formula & space group & system & functional & remark & result \\
\hline
amorphous In2O3 & - & In atom (bonded to 4 O at 2.06 to 2.14 Å), defect-free, quenched sample 6 & HSE06 on r2SCAN geometries & such values missed their lab check, which had only other elements; a learned potential made the glass & ¹¹⁵In nuclear quadrupole coupling constant (C_Q) 248 MHz \\
4H-SiC & - & Hg$_\text{Si}$ defect, 4H polytype, charge +1, spin 3/2, on the hexagonal site of Si, about C3v symmetry, nucleus: C with 4 Si at 1.88 to 1.89 Å, 2.88 Å from the atom with the most spin, mean of 6 alike & r2SCAN on HSE06 geometries & - & Voronoi spin population of the atom 0.044 electrons \\
Si & P63/mmc & hexagonal-diamond structure, in shear on (0001) along [2-1-10], other stresses relaxed & r2SCAN & - & normal strain ε$_n$ across the shear plane at γ = 1.4% 0.0 %; normal strain ε$_n$ across the shear plane at γ = 3.5% 0.0 %; normal strain ε$_n$ across the shear plane at γ = 7% 0.0 %; normal strain ε$_n$ across the shear plane at γ = 10.5% -0.1 %; normal strain ε$_n$ across the shear plane at γ = 14% -0.1 %; normal strain ε$_n$ across the shear plane at γ = 17.5% -0.2 % \\
initially bare β-Si3N4(10-10), after adsorbing 9.1 H per nm² & - & reaction 1/2 H2(g) → H(surface), 1.32 nm² cell & r2SCAN+rVV10 & not checked against measurements; a rebuilt layer, which a real surface needn't reach & coverage-averaged reaction energy, 0 → this coverage -1.56 eV; average reaction energy from 6.0 per nm² to this coverage -1.41 eV \\